DFT results

vacancy-compensated Ba-doped Pca2₁ HfO2, Ba on 3.12% of cation sites and vacancies on 1.56% of O sites, (111) layer strained biaxially by +1%, random alloy modelled by a single Hf31BaO63 SQS, no domain walls, long axis as 1 and polarization direction as 3, fluorite taken as the nonpolar reference; r2SCAN meta-GGA (remark: not checked against measurements); effective d33 of a film clamped by its substrate, along the film normal: -2.37 pm/V
wurtzite Al0.67Sc0.33N with Ga on 16.7% of the cation sites, (0001) film at -1% biaxial strain, one quasi-random Al24Sc16Ga8N48 cell, single domain; r2SCAN meta-GGA (remark: the same calculation in r2SCAN+rVV10 missed its lab check); effective d33 of a film clamped by its substrate, along the film normal: 7.64 pm/V
wurtzite Al0.75Sc0.25N doped with Hf (6.25% of cation sites), charge-compensated by cation vacancies (2.08% of cation sites), film orientation (0001), -1% biaxial strain, single quasi-random Al32Sc12Hf3N48 supercell, mono-domain; DFT-LDA (remark: the same calculation in r2SCAN+rVV10 missed its lab check); effective d33 of a film clamped by its substrate, along the film normal: 12.76 pm/V
Ca-doped wurtzite ZnO with Ca on 25% of cation sites, film orientation (0001), 0% biaxial strain, single quasi-random Zn36Ca12O48 supercell, mono-domain; r2SCAN meta-GGA (remark: the same calculation in r2SCAN+rVV10 missed its lab check); effective d33 of a film clamped by its substrate, along the film normal: 12.88 pm/V
magnesium- and hafnium-codoped wurtzite AlN, with 8.33% and 8.33% of cation sites occupied, respectively, film orientation (0001), 0% biaxial strain, single quasi-random Al40Mg4Hf4N48 supercell, mono-domain; DFT-LDA (remark: the same calculation in r2SCAN+rVV10 missed its lab check); effective d33 of a film clamped by its substrate, along the film normal: 7.15 pm/V
polar orthorhombic (Pca21) Hf0.5Zr0.5O2 with La on 6.25% of the cation sites and compensating vacancies on 1.56% of the O sites, (111) film at -1% biaxial strain, one quasi-random Hf15Zr15La2O63 cell, single domain, axis 1 the long one and 3 along the polarization as counted from fluorite; r²SCAN+rVV10 (remark: not checked against measurements); effective d33 of a film clamped by its substrate, along the film normal: -4.66 pm/V
polar orthorhombic (Pca21) Hf0.5Zr0.5O2 with Si on 6.25% of the cation sites, (001) layer strained biaxially by -3%, random alloy modelled by a single Hf15Zr15Si2O64 SQS, no domain walls, long axis as 1 and polarization direction as 3, fluorite taken as the nonpolar reference; DFT (PBEsol) (remark: not checked against measurements; functionals disagree widely); effective d33 of a film clamped by its substrate, along the film normal: 0.01 pm/V
vacancy-compensated Ca-doped Pca2₁ Hf0.5Zr0.5O2, Ca on 3.12% of cation sites and vacancies on 1.56% of O sites, (111) layer strained biaxially by +2%, random alloy modelled by a single Zr16Hf15CaO63 SQS, no domain walls, long axis as 1 and polarization direction as 3, fluorite taken as the nonpolar reference; DFT-LDA (remark: not checked against measurements); effective d33 of a film clamped by its substrate, along the film normal: 2.68 pm/V
Ga-doped wurtzite Al0.67Sc0.33N with Ga on 8.33% of cation sites, film orientation (0001), 0% biaxial strain, single quasi-random Al28Sc16Ga4N48 supercell, mono-domain; DFT-LDA (remark: the same calculation in r2SCAN+rVV10 missed its lab check); effective d33 of a film clamped by its substrate, along the film normal: 14.43 pm/V
Ga-doped wurtzite Al0.75Sc0.25N with Ga on 16.7% of cation sites, film orientation (0001), 0% biaxial strain, single quasi-random Al28Sc12Ga8N48 supercell, mono-domain; r2SCAN meta-GGA (remark: the same calculation in r2SCAN+rVV10 missed its lab check); effective d33 of a film clamped by its substrate, along the film normal: 7.44 pm/V
Ga- and Ta-codoped o-HfO2 (Pca2₁), Ga at 12.5% and Ta at 12.5% of the cation sublattice, fully relaxed, one Hf24Ga4Ta4O64 special quasirandom structure (SQS), single-domain, x_1 along the long axis and x_3 along P, with P referenced to fluorite; r2SCAN meta-GGA (remark: not checked against measurements; the polar phase is strongly distorted; functionals disagree widely); effective thin-film piezoelectric constant d33,f, clamped in plane, along c: -11.88 pm/V
Y-doped wurtzite GaN with Y on 33.3% of cation sites, film orientation (0001), -1% biaxial strain, single quasi-random Ga32Y16N48 supercell, mono-domain; DFT (PBEsol) (remark: the same calculation in r2SCAN+rVV10 missed its lab check); effective d33 of a film clamped by its substrate, along the film normal: 7.61 pm/V
polar orthorhombic (Pca21) Hf0.5Zr0.5O2 with Sc on 12.5% of the cation sites and compensating vacancies on 3.12% of the O sites, (001) film at -2% biaxial strain, one quasi-random Hf14Zr14Sc4O62 cell, single domain, axis 1 the long one and 3 along the polarization as counted from fluorite; DFT-LDA (remark: not checked against measurements; the polar phase is strongly distorted; functionals disagree widely); effective d33 of a film clamped by its substrate, along the film normal: 1.74 pm/V
vacancy-compensated Ga-doped Pca2₁ ZrO2, Ga on 6.25% of cation sites and vacancies on 1.56% of O sites, (111) layer strained biaxially by 0%, random alloy modelled by a single Zr30Ga2O63 SQS, no domain walls, long axis as 1 and polarization direction as 3, fluorite taken as the nonpolar reference; DFT (PBEsol) (remark: not checked against measurements); effective d33 of a film clamped by its substrate, along the film normal: -3.44 pm/V
polar orthorhombic HfO2 (Pca2₁) with N on 3.12% of anion sites, charge-compensated by vacancies on 1.56% of O sites, single-domain (001)-oriented film, +2% biaxial strain, Hf32O61N2 supercell, axis 1 along the long axis, axis 3 along the polarization referenced to fluorite; r2SCAN meta-GGA (remark: not checked against measurements); effective d33 of a film clamped by its substrate, along the film normal: -4.48 pm/V
polar orthorhombic (Pca21) Hf0.5Zr0.5O2 with V on 12.5% of the cation sites and compensating vacancies on 3.12% of the cation sites, stress-free, one quasi-random Zr14Hf13V4O64 cell, single domain, axis 1 the long one and 3 along the polarization as counted from fluorite; HSE06 hybrid DFT (remark: not checked against measurements; the polar phase is strongly distorted); effective thin-film piezoelectric constant d33,f, clamped in plane, along c: -6.44 pm/V
magnesium- and titanium-codoped wurtzite AlN, with 8.33% and 8.33% of cation sites occupied, respectively, film orientation (0001), +2% biaxial strain, single quasi-random Al40Mg4Ti4N48 supercell, mono-domain; DFT-LDA (remark: the same calculation in r2SCAN+rVV10 missed its lab check); effective d33 of a film clamped by its substrate, along the film normal: 11.29 pm/V
ZrO2 in the polar orthorhombic Pca2_1 phase, (011) layer strained biaxially by +2%, no domain walls, long axis as 1 and polarization direction as 3, fluorite taken as the nonpolar reference; r²SCAN+rVV10 (remark: not checked against measurements); effective d33 of a film clamped by its substrate, along the film normal: -3.32 pm/V
Y- and Ta-codoped o-Hf0.5Zr0.5O2 (Pca2₁), Y at 6.25% and Ta at 6.25% of the cation sublattice, (001) layer strained biaxially by 0%, random alloy modelled by a single Hf14Zr14Y2Ta2O64 SQS, no domain walls, long axis as 1 and polarization direction as 3, fluorite taken as the nonpolar reference; r²SCAN+rVV10 (remark: not checked against measurements); effective d33 of a film clamped by its substrate, along the film normal: -4.11 pm/V
polar orthorhombic (Pca21) HfO2 with Nd on 6.25% of the cation sites and compensating vacancies on 1.56% of the O sites, (001) film at -2% biaxial strain, one quasi-random Hf30Nd2O63 cell, single domain, axis 1 the long one and 3 along the polarization as counted from fluorite; r²SCAN+rVV10 (remark: not checked against measurements); effective d33 of a film clamped by its substrate, along the film normal: -2.57 pm/V
ferroelectric Pca21-phase ZrO2 with uncompensated V_O (1.56% of O sites), single-domain (001)-oriented film, 0% biaxial strain, Zr32O63 supercell, axis 1 along the long axis, axis 3 along the polarization referenced to fluorite; r²SCAN+rVV10 (remark: not checked against measurements); effective d33 of a film clamped by its substrate, along the film normal: -5.21 pm/V
vacancy-compensated Sr-doped Pca2₁ Hf0.5Zr0.5O2, Sr on 6.25% of cation sites and vacancies on 3.12% of O sites, (111) layer strained biaxially by -2%, random alloy modelled by a single Hf15Zr15Sr2O62 SQS, no domain walls, long axis as 1 and polarization direction as 3, fluorite taken as the nonpolar reference; DFT (PBEsol) (remark: not checked against measurements); effective d33 of a film clamped by its substrate, along the film normal: -5.68 pm/V
vacancy-compensated Ca-doped Pca2₁ HfO2, Ca on 3.12% of cation sites and vacancies on 1.56% of O sites, (001) layer strained biaxially by +1%, random alloy modelled by a single Hf31CaO63 SQS, no domain walls, long axis as 1 and polarization direction as 3, fluorite taken as the nonpolar reference; DFT (PBEsol) (remark: not checked against measurements); effective d33 of a film clamped by its substrate, along the film normal: -4.19 pm/V
polar orthorhombic (Pca21) Hf0.5Zr0.5O2 with Ge on 6.25% of the cation sites, (001) layer strained biaxially by 0%, random alloy modelled by a single Hf15Zr15Ge2O64 SQS, no domain walls, long axis as 1 and polarization direction as 3, fluorite taken as the nonpolar reference; r2SCAN meta-GGA (remark: not checked against measurements); effective d33 of a film clamped by its substrate, along the film normal: -4.58 pm/V